{"compound": "ZrSnTe₄", "space_group": "Cmc2₁", "method": "vdW-DF3-opt2", "mass per unit volume [g/cm3]": 6.36, "signed distance to the hull of all other phases (positive above) [meV atom⁻¹]": 40}